compound, symmetry, case, functional, B_0 [GPa]
Li3Zn, "Fm-3m, #225", on the lattice of Li3Au, PW91, 29
CuNi7, "Fm-3m, #225", -, MACE-MPA-0 (machine-learned potential), 200
MgCoO2, "Pmmm, #47", -, PET-OMat-S (machine-learned potential), 154
MgHgTe2, "P3m1, #156", -, PBEsol, 39